Calculated properties

- thermal ALD of rhodium on Rh(211) with [RhCl(CO)2]2 as the precursor and N2H4 as the co-reactant, doses: 10 Pa for 2 s then 100 Pa for 10 s, with 5 s purges: a mean-field microkinetic model on RPBE//rev-vdW-DF2 (worse than guessing on published processes) (remark: this model missed its lab check; every site acts as a step edge in the model; the model has no sink for the precursor's carbon, so any that stays limits growth; unlimited, CVD-like growth from an endless supply of gas) net Rh atom uptake per ALD cycle at 200 °C 14 atoms/nm², net Rh atom uptake per ALD cycle at 300 °C 1100 atoms/nm²